First-principles data

La3Ga2CrO9 (P-3m1) | r2SCAN+U | electric field gradient Vzz at Ga: 0.015 ×10²¹ V/m² | η of the EFG at Ga: 0.27 | modulus of the gallium nuclear quadrupole coupling e²Qq/h: 0.061 MHz | maximum gallium nuclear quadrupole resonance (NQR) frequency: 0.031 MHz | electric field gradient Vzz at Cr: 0.098 ×10²¹ V/m² | η of the EFG at Cr: 0.20
Ti₄Pd₅Cu (P4/mmm) | r2SCAN | average atomic basin volume of titanium from Bader analysis: 10.3 Å^3 | average atomic basin volume of palladium from Bader analysis: 19.7 Å^3 | average atomic basin volume of copper from Bader analysis: 12.6 Å^3
BaAg₂Bi₂O₆ (C2/m) | r2SCAN | B0: 69 GPa
CsAgPSe3 (P21/c) | r2SCAN+rVV10 | E_hull: 0.0 meV per atom | atomization energy per atom: 3.23 eV per atom | density ρ: 4.78 g/cc